DFT results

## Co<sub>2</sub>BiCu<sub>2</sub>In (space group No. 156)
MS-B86bl results
magnetic moment: 0.4 μB/atom

## Mg3ZnV2O8 (space group R-3m), +2.4% uniaxial strain along [0001], other dimensions held
DFT (r2SCAN) results
magnetic moment: 0.1 μB/atom